First-principles data

Task: estimate the r²SCAN result for F on O's site in amorphous In-Ga-Zn oxide (In:Ga:Zn = 4:2:3) (charge +1, as a fluoride ion, with F bonded to Ga at 1.85 Å, Zn at 2.12 Å, In at 2.46 Å) (remark: a learned potential made the glass).
Answer: highest harmonic frequency from a partial Hessian of the defect atoms only 490 1/cm and atoms-in-molecules (AIM) charge on that fluorine atom -0.79 e